crystal  system  theory  remark  dissociation energy at 0 K [eV]
reaction ReO(NH₂)(g) → Re(NH₂)(g) + O(g)  -  PBE0-D3(BJ)//ωB97X-D3(BJ)  not checked against measurements  6.73
gas-phase dissociation Htfac → tfac + H  parent molecule: trifluoroacetylacetone (enol), tfac: the neutral radical of the trifluoroacetylacetonato ligand  PBE0-D3(BJ)//ωB97X-D3(BJ)  not checked against measurements  4.00